Computed values

Compound	Space group	System	Functional	Remark	Result
ordered NaTa0.5Nb0.5O3	C2	-	DFT (LDA)	doubtful: it includes the strain energy of another functional's geometry	formation energy -2.88 eV/atom
Li5Al4	C2/m	-	DFT-r2SCAN	-	lattice constant a 7.718 Å; lattice constant b 4.450 Å; lattice constant c 8.391 Å
Co2FeNi (110)	P4/mmm	d_slab = 5.2 Å	SevenNet-l3i5 (machine-learned potential)	-	surface energy 2.45 J/m2
ordered GaP0.6As0.4 (11-20)	R3m	d_slab = 4.0 Å	r2SCAN+D4	doubtful: it includes the strain energy of another functional's geometry	surface energy 0.74 J/m2
Y2Sc6AlInN10	P1	-	DFT (LDA)	-	volume 11.5 Å³/atom
GaInO3	R32	neutral In antisite on the Ga site (In_Ga), 40-atom cell, chemical potentials of the pure elements	DFT-PBE	-	formation energy 0.67 eV
ordered YSc0.5Ga0.5N2 (11-20)	R3m	d_slab = 4.9 Å	r2SCAN+rVV10	-	surface energy 2.61 J/m2
Ge4SnSiN8	R3m	neutral N vacancy (next to 3 Ge and 1 Sn), 28-atom cell, from the pure elements	DFT-PBEsol	-	formation energy 1.59 eV
wurtzite boron phosphide (10-10)	-	d_slab = 11.0 Å	AM05	-	electron affinity 4.46 eV
Al2PtRh (110)	P4/mmm	d_slab = 11.0 Å	DFT-PBE	-	density of states within about 0.2 eV of the Fermi level 0.368 states/eV per atom
Cs2SnBrI5	I4mm	neutral Sn vacancy, 36-atom cell, from the pure elements	DFT (LDA)	doubtful: it includes the strain energy of another functional's geometry	formation energy 3.23 eV
MoNbPd2Si2	Pmn2_1	neutral Si antisite on the Nb site (Si_Nb), cell size N_atoms = 24	DFT-PBE	-	density of states within about 0.4 eV of the Fermi level 0.612 states/eV per atom